Computed values

compound, symmetry, functional, remark, result
Al₃Cu₂RhZr₃, "P6̄2m, hexagonal", MACE-MPA-0 (machine-learned potential), -, shear modulus (Hill average) 53.06 GPa; Young's modulus (Hill average) 137.6 GPa; elastic constant C11 172.1 GPa; elastic constant C12 69.52 GPa; elastic constant C13 94.04 GPa; elastic constant C33 158.2 GPa
Pd₈Mo, "I4/mmm, tetragonal", DFT (PBEsol), without LO-TO splitting, highest zone-center phonon frequency 219 cm⁻¹